{"formula": "bare Mo(110) versus amorphous SiO2 with 4.1 OH per nm²", "case": "initial uptake of Mo(CO)6 after the inhibitor C6H6 (100 Pa; a full layer wherever it stays), precursor at 10 Pa", "xc": "transition-state theory on rev-vdW-DF2//r2SCAN+rVV10 (no better than guessing on published processes)", "remark": "this method missed its lab check on sticking probabilities; first steps on ideal surfaces, not a film's selectivity; one patch of a glass that a learned potential made; the slab has a lower form; this approach missed its lab check on selectivity; uptake on Mo(110) is rough", "log10 uptake rate on Mo(110) minus log10 uptake rate on SiO2 at 150 °C": 0.8, "log10 uptake rate on Mo(110) minus log10 uptake rate on SiO2 at 250 °C": 0.3, "log10 uptake rate on Mo(110) minus log10 uptake rate on SiO2 at 350 °C": 0.1}